First-principles data

PBEsol on rescaled r2SCAN geometries predicts that brittle cleavage along a (111) sheet of Pt solutes occupying Ir lattice sites in Ir in Fm3̄m (3.91 Pt per nm² or 1 per 4 primitive cells of the plane, neutral cell, cut between atomic planes 2.22 Å apart) (remark: not checked against measurements) has a change in the rigid work of separation per Pt atom (from the pure crystal's) of -0.52 eV, a peak traction (in rigid separation, estimated at r2SCAN's peak opening) of 41.9 GPa and a relative change in the peak traction (from the pure crystal's, estimated at r2SCAN's peak opening) of -6.2 %.